{"formula": "amorphous Al2O3 with 7.2 OH per nm²", "case": "reaction O-H* + AlMe2(OiPr) → O-AlMe(OiPr)* + CH4 (AlMe2(OiPr) = isopropoxodimethylaluminium) at a full inhibitor layer of acetylacetone (enol) (bound by Hacac + OH* → C5H7O2* + H2O; 3.6 per nm²), less one molecule per cell,, 1.11 nm² cell", "xc": "optB88-vdW//r²SCAN+rVV10", "remark": "not checked against measurements; one patch of a glass that a learned potential made; the slab has a lower form", "ΔETS (vs. separated reactants) [eV]": -0.45, "energy barrier with respect to the adsorbed state [eV]": 0.98, "ΔE‡ shift of the TS level by the inhibitor (inhibited − uninhibited, best site on each) [eV]": 1.37, "adsorbed-product state energy with respect to the isolated reactants [eV]": -1.60, "energy of the separated products relative to the separated reactants [eV]": -1.58}
{"formula": "amorphous SiO2 surface with an OH density of 4.1 nm⁻²", "case": "reaction O-[C6H15Si]* + HfCp(NMe2)3 → O-Hf(C5H5)(NMe2)2* + [C6H15Si]NMe2 (HfCp(NMe2)3 = (cyclopentadienyl)tris(dimethylamido)hafnium) at a full inhibitor layer of butyl(dimethylamino)dimethylsilane (bound by SiMe2(nBu)(NMe2) + H* → SiC6H15* + C2H7N; 2.1 per nm²), 1.45 nm² cell", "xc": "ωB97M-V//r²SCAN+rVV10", "remark": "not checked against measurements; a higher saddle may lie on the way; from a constrained structure, not a true saddle; one patch of a glass that a learned potential made; the slab has a lower form", "ΔETS (vs. separated reactants) [eV]": 2.01, "energy barrier with respect to the adsorbed state [eV]": 2.92}
{"formula": "non-crystalline Hf2Si2O5N2", "case": "reaction Hf-N + H2O → Hf-OH + H-N of one molecule with one Hf-N bond, at one 2.12 Å bond picked as typical, with the attacked Hf bonded to 3 O and 2 N, and the leaving N to 1 Si and 2 Hf at angles of 99° and 135° to the bond", "xc": "PBE0-D3(BJ) on r²SCAN+rVV10 geometries", "remark": "barely checked against measurements; a learned potential made the glass; probably about 0.2 eV too low, to judge by coupled cluster on molecules; the search is unsure in glasses with a metal; the attacked bond doesn't fully break", "transition state energy ETS (referenced to the free gas and pristine glass) [eV]": 0.75, "activation energy relative to the molecule's lowest-energy state next to the bond [eV]": 0.47}
{"formula": "clean ruthenium (0001) surface", "case": "reaction AlCl3 → AlCl2* + Cl* at a full inhibitor layer of aniline (bound by aniline → C6H6N* + ½ H2; 1.9 per nm²), less one molecule per cell,, 1.57 nm² cell", "xc": "optB88-vdW//r²SCAN+rVV10", "remark": "not checked against measurements", "ΔETS (vs. separated reactants) [eV]": -2.42, "energy barrier with respect to the adsorbed state [eV]": 0.05, "ΔE‡ shift of the TS level by the inhibitor (inhibited − uninhibited, best site on each) [eV]": -0.22, "adsorbed-product state energy with respect to the isolated reactants [eV]": -2.78}
{"formula": "amorphous HfO2 with 6.7 OH per nm²", "case": "reaction O-H* + HfCp2Me2 → O-Hf(C5H5)2Me* + CH4 (HfCp2Me2 = bis(cyclopentadienyl)dimethylhafnium) at a full inhibitor layer of butanethiol (bound by BuSH + OH* → C4H9S* + H2O; 3.3 per nm²), less one molecule per cell,, 1.19 nm² cell", "xc": "optB88-vdW//r²SCAN+rVV10", "remark": "not checked against measurements; one patch of a glass that a learned potential made; the top may be a constrained point on the way into the layer", "ΔETS (vs. separated reactants) [eV]": -0.59, "ΔE‡ shift of the TS level by the inhibitor (inhibited − uninhibited, best site on each) [eV]": -0.13}
{"formula": "non-crystalline Si3N4 with 4.3 surface NH2 and 4.3 surface NH per square nanometer", "case": "reaction N-H* + HfCpCl3 → N-Hf(C5H5)Cl2* + HCl (HfCpCl3 = trichloro(cyclopentadienyl)hafnium) at a full inhibitor layer of acetic acid (bound by AcOH + NH2* → C2H3O2* + NH3; 4.3 per nm²), less one molecule per cell,, 1.16 nm² cell", "xc": "optB88-vdW//r²SCAN+rVV10", "remark": "not checked against measurements; its edge-sharing tetrahedra may be unusually reactive; one patch of a glass that a learned potential made; the slab has a lower form", "ΔETS (vs. separated reactants) [eV]": 0.10, "energy barrier with respect to the adsorbed state [eV]": 1.60, "ΔE‡ shift of the TS level by the inhibitor (inhibited − uninhibited, best site on each) [eV]": 0.76, "adsorbed-product state energy with respect to the isolated reactants [eV]": 0.08, "energy of the separated products relative to the separated reactants [eV]": -0.17}
{"formula": "organosilicate glass (SiCOH) with two methyl groups to three Si (modelled as Si27C18O45H54)", "case": "reaction Si-O + H2O → Si-OH + H-O of one molecule with one Si-O bond, mean over 3 typical bonds", "xc": "rev-vdW-DF2 on r²SCAN+rVV10 geometries", "remark": "barely checked against measurements; the glass is a bond-switching model; probably about 0.2 eV too low, to judge by coupled cluster on molecules", "transition state energy ETS (referenced to the free gas and pristine glass) [eV]": 1.35, "activation energy relative to the molecule's lowest-energy state next to the bond [eV]": 1.70}
{"formula": "pristine TiN(100)", "case": "reaction Mo(C6H6)2 → C12H11Mo* + H* (by C-H scission, on the surface's metal atoms), 1.16 nm² cell", "xc": "RPBE//r²SCAN+rVV10", "remark": "r2SCAN+rVV10 missed its lab check on barriers; a structure isn't fully relaxed", "ΔETS (vs. separated reactants) [eV]": 1.86}
{"formula": "clean tungsten (110) surface", "case": "reaction Hf(NMe2)4 → C8H23HfN4* + H* (by C-H scission; Hf(NMe2)4 = tetrakis(dimethylamido)hafnium) at a full inhibitor layer of pyridine (bound by pyridine → C5H4N* + ½ H2; 4.7 per nm²), less one molecule per cell,, 1.48 nm² cell", "xc": "r²SCAN+rVV10", "remark": "not checked against measurements; the inhibitors move aside, over an unknown barrier", "ΔETS (vs. separated reactants) [eV]": 0.15, "energy barrier with respect to the adsorbed state [eV]": 1.30, "ΔE‡ shift of the TS level by the inhibitor (inhibited − uninhibited, best site on each) [eV]": 3.77, "adsorbed-product state energy with respect to the isolated reactants [eV]": -0.14}
{"formula": "bare Mo(110)", "case": "reaction MoO2Cl2 → MoOCl* + O* + Cl* (in which further bonds part too), 1.12 nm² cell", "xc": "RPBE//r²SCAN+rVV10", "remark": "r2SCAN+rVV10 missed its lab check on barriers; a higher saddle may lie on the way; a lower path may exist; a structure isn't fully relaxed; other bonds change too", "ΔETS (vs. separated reactants) [eV]": -2.64, "largest Ea from a path minimum [eV]": 0.03}
{"formula": "amorphous SiO2 with one OH group per six Si atoms (Si36O75H6 model)", "case": "reaction Si-OH + HCl → Si-Cl + H2O of one molecule with one Si-OH bond, lowest found in a search over such bonds", "xc": "r²SCAN on r²SCAN+rVV10 geometries", "remark": "barely checked against measurements; the glass is a bond-switching model; probably about 0.2 eV too low, to judge by coupled cluster on molecules", "transition state energy ETS (referenced to the free gas and pristine glass) [eV]": 0.88}
{"formula": "amorphous InGaZnO4 surface with an OH density of 6.9 nm⁻²", "case": "reaction [C6H6N]* + HfCl4 → Cl* + [C6H6N]HfCl3 at a full inhibitor layer of aniline (bound by aniline + OH* → C6H6N* + H2O; 4.3 per nm²), less one molecule per cell,, 1.16 nm² cell", "xc": "r²SCAN+rVV10", "remark": "not checked against measurements; from a constrained structure, not a true saddle; one patch of a glass that a learned potential made; the slab has a lower form", "ΔETS (vs. separated reactants) [eV]": -0.46, "energy barrier with respect to the adsorbed state [eV]": 0.81}
{"formula": "hydrogenated amorphous silicon carbide (SiC:H) with 42% H (modelled as Si40C44H60)", "case": "reaction Si-C + HF → Si-F + H-C of one molecule with one Si-C bond, mean over 3 typical bonds", "xc": "r²SCAN+rVV10", "remark": "barely checked against measurements; the glass is a bond-switching model; probably about 0.2 eV too low, to judge by coupled cluster on molecules; at some sites a higher saddle may lie on the way", "transition state energy ETS (referenced to the free gas and pristine glass) [eV]": 1.91, "activation energy relative to the molecule's lowest-energy state next to the bond [eV]": 1.93}
{"formula": "a-WO3 surface (4.1 OH nm⁻²) representing the native oxide of tungsten", "case": "reaction Mo(C6H6)2 → C12H11Mo* + H* (by C-H scission), 1.46 nm² cell", "xc": "optB88-vdW//r²SCAN+rVV10", "remark": "r2SCAN+rVV10 missed its lab check on barriers; a higher saddle may lie on the way; a lower path may exist; a structure isn't fully relaxed; one patch of a glass that a learned potential made; the path was followed in a higher electronic state", "ΔETS (vs. separated reactants) [eV]": 0.10}
{"formula": "organosilicate glass (SiCOH) with one methyl group to three Si (modelled as Si30C10O55H30)", "case": "reaction Si-O + H2O → Si-OH + H-O of one molecule with one Si-O bond, at one 1.63 Å bond picked for a low product, with the attacked Si bonded to 3 O and 1 C, and the leaving O to 2 Si at an angle of 151° to the bond", "xc": "r²SCAN on r²SCAN+rVV10 geometries", "remark": "barely checked against measurements; the glass is a bond-switching model; probably about 0.2 eV too low, to judge by coupled cluster on molecules", "transition state energy ETS (referenced to the free gas and pristine glass) [eV]": 1.14, "activation energy relative to the molecule's lowest-energy state next to the bond [eV]": 0.96}
{"formula": "amorphous SiOC (9 at.% C, no H, modeled as Si42C10O64)", "case": "reaction Si-O + H2 → Si-H + H-O of one molecule with one Si-O bond, at one 1.63 Å bond picked as typical, with the attacked Si bonded to 4 O, and the leaving O to 2 Si at an angle of 134° to the bond", "xc": "rev-vdW-DF2 on r²SCAN+rVV10 geometries", "remark": "barely checked against measurements; the glass is a bond-switching model; probably about 0.2 eV too low, to judge by coupled cluster on molecules", "transition state energy ETS (referenced to the free gas and pristine glass) [eV]": 2.56, "activation energy relative to the molecule's lowest-energy state next to the bond [eV]": 2.44}